formula & space group & theory & remark & result \\
\hline
AlAuSe2 & Ibam & r2SCAN+D4 & - & volume 24 Å³ per atom \\
PrCu2Si2 & I4/mmm & r2SCAN & - & phonon-limited resistivity at 300 K along the best direction 9.68 μΩ cm; ratio of the highest to the lowest resistivity by direction 1.07; phonon-limited resistivity at 77 K by Ziman's formula in r2SCAN 1.41 μΩ cm; rise of the phonon-limited resistivity with temperature at 300 K in r2SCAN 0.38 % per K; Drude lifetime of the electrons at 300 K in r2SCAN 17.5 fs; plasma energy in r2SCAN 5.26 eV \\
AgCl5Li4 & R-3m & r2SCAN & - & electronic permittivity by r2SCAN 3.14 \\
B2O2ScTi2 & R-3m & r2SCAN+rVV10 & - & share of sunlight that a flat surface absorbs 39 %; plasmonic quality −ε1/ε2 at 633 nm 0.36; reflectance at 633 nm 55 %; contrast of the reflectance between polarisations at 633 nm 9 points \\
CdHgO12V4 & P-1 & r2SCAN & - & density-of-states mass of the electrons 7.03 mₑ; electron mass in the lightest direction 3.17 mₑ; electron mass in the heaviest direction 8.87 mₑ; electrons' distance to the next band at their edge 0.22 eV; density-of-states mass of the holes 1.66 mₑ; hole mass in the lightest direction 0.81 mₑ \\
Nd4O12Ti3 & R-3 & r2SCAN & without LO-TO splitting & highest zone-center phonon 767 cm⁻¹ \\
Ac7Cs4Na3O14 & P3m1 & r2SCAN, of the electrons alone, at long wavelengths & - & refractive index 1.884; birefringence 0.137 \\
CaCsLiS2 & I-4m2 & r2SCAN, of the electrons alone & - & refractive index 1.852; birefringence 0.062 \\
K2NiP & P21/m & r2SCAN+rVV10 & the magnetic order is undecided & magnetic moment 0.0 μB per atom \\
Cd2MgSr2 & C2/m & r2SCAN, for the best-conducting or the mean polarisation & - & energy of the lowest plasmon for the best-conducting or the mean polarisation 8.18 eV \\
CaO6SrTe2 & P-1 & r2SCAN & - & mean mass of the heavier carrier 4.75 mₑ; ratio of the heavier carrier's mean mass to the lighter one's 3.21 \\
Au3Cs4Pt & P2/m & r2SCAN+rVV10 & - & share of sunlight that a flat surface absorbs 65 %; plasmonic quality −ε1/ε2 at 1064 nm 0.99; reflectance at 1064 nm 38 %; transmittance of daylight through a film 10 nm thick 72 %; contrast of the reflectance between polarisations at 1064 nm 70 points \\
RaPdHg & P-62m & PBEsol & - & logarithmic mean energy of the phonons that couple 6.2 meV; London penetration depth without defects 67 nm; coherence length without defects 2870 nm; product of λ and the phonons' mean square energy 22 meV² \\
Li3Sn & Fm-3m & r2SCAN with the coupling to phonons & - & Sommerfeld coefficient γ in r2SCAN 4.33 mJ/(mol K²) \\
CaCN2 & R-3m & evGW0 & - & calculated band gap 6.0 eV \\
InRbS6Si2 & I4/mcm & r2SCAN & - & change of the mean refractive index with pressure 102.11 10⁻³ per GPa; largest stress-optic coefficient 88.94 per TPa; largest acousto-optic figure of merit for longitudinal sound 212.57 10⁻¹⁵ s³/kg; largest Brillouin figure n⁷p²/ρv 1478.4 10⁻⁹ m² s/kg \\